an interstitial O2 molecule in amorphous Ga-Zn oxide (Ga:Zn = 1:2), mean over sites beside voids by DD-PBE0 (remark: a learned potential made the glass; not checked against measurements, and a related check on crystals missed) -> Ec − ε(−2/0) 1.21 eV, Ec − ε(−1/0) 1.24 eV, Ec − ε(−2/−1) 1.18 eV
the reaction Cu(acac)2* → Cu(CH3C(O)CHC(CH2)O)(acac)* + H* on Al-terminated θ-CuAl2(001) precovered with 16.4 H per nm², 1.83 nm² cell, acac: acetylacetonate by harmonic transition-state theory on rev-vdW-DF2 (remark: this method missed its lab check on clean surfaces' barriers; the surface itself rearranges; the layer rearranges into a higher form than its reference, and a lower one may exist; the barrier may be too high, as the path starts above the reactants' lowest state; may include a further rebuilding of the surface; may be too fast, as any rise to the separated fragments isn't counted) -> 200 °C forward rate constant, log10(k/s⁻¹) -5.6, 300 °C forward rate constant, log10(k/s⁻¹) -2.5, 400 °C forward rate constant, log10(k/s⁻¹) -0.3
hydroxylated α-quartz SiO2(10-10) with 7.6 vicinal Si–OH per nm², band of the Si-O stretch of OH bonded to Si (the lower in wavenumber of 2 such; 5 modes per cell), 1.3 nm² cell by PBEsol (remark: not checked against measurements; rough, from few k-points) -> absolute IR intensity A per cell (E ∥ surface, both directions summed) 1700 km/mol
isolated Sb adatom at the A step of stepped Al(111) (square microfacet) by transition-state theory on PBEsol with r²SCAN+rVV10's prefactor (remark: the same calculation in r2SCAN+rVV10 missed its lab check on barriers) -> step-edge diffusion hop rate per path along the lower side of the step at 25 °C 1.9e+06 s⁻¹, step-edge diffusion hop rate per path along the lower side of the step at 100 °C 3e+07 s⁻¹, step-edge diffusion hop rate per path along the lower side of the step at 250 °C 7.3e+08 s⁻¹, step-edge diffusion hop rate per path along the lower side of the step at 400 °C 4.2e+09 s⁻¹
cubic Y2O3, Ge_Y–N_O, charge +1, spin 1/2, on the Y site with 6 O at a mean 2.28 Å, about C1 symmetry, nucleus: Ge with 3 O at 1.82 to 1.83 Å and 1 N at 1.86 Å, part of the defect, 1.86 Å from the atom with the most spin by DD-PBE0 on HSE06 geometries (remark: the isotropic part lacks core polarization) -> isotropic ⁷³Ge hyperfine constant 24.3 MHz, b(⁷³Ge) (hyperfine tensor with A∥ = a + 2b) 0.47 MHz
w-GaN:Cr with Cr at 25% of cation sites, stress-free, one quasi-random Ga36Cr12N48 cell, uniform polarization reversal through the layered hexagonal structure by r²SCAN (remark: not checked against measurements; a structure has almost no gap, so the k-mesh may be too coarse; an electronic state is unsure) -> ferroelectric switching energy barrier 281.3 meV per formula unit, E_reversed − E_initial (dopants fixed in place) 2.1 meV per formula unit
a single Pt adatom on Cu(111) under 1.5% of biaxial tension by r²SCAN+rVV10 (remark: not checked against measurements) -> lowest hopping diffusion barrier 0.060 eV
a bilayer of GaSe-type GaInS2 (S-In-Ga-S from the bottom) on HfSe2 in AbC AbbA stacking, sites lettered from the bottom, anions in capitals, strained to a common lattice by HSE06-D3(BJ) on r²SCAN+rVV10 geometries (remark: not checked against measurements) -> out-of-plane potential difference (top minus bottom, in vacuum) 391.2 mV